Calculated properties

CoInF7 (P4/nmm, no. 129); r²SCAN+U+rVV10; volume 12 Å³ per atom
Zr2Sb2O7 (C2/c, no. 15); r2SCAN meta-GGA; volume 13 Å³ per atom